* monoclinic AgP2 (P2_1/c): LC-ωPBE calculated energy band gap 5.7 eV
* monoclinic AsNO (Cc), at the lattice parameters of PNO: HSE06 calculated energy band gap 4.4 eV
* cubic AlIr2Nb (Fm-3m): HSE06 calculated energy band gap 0.0 eV
* monoclinic Br3GaK (C2/m), at the lattice parameters of RbGaBr3: HSE06 calculated energy band gap 4.1 eV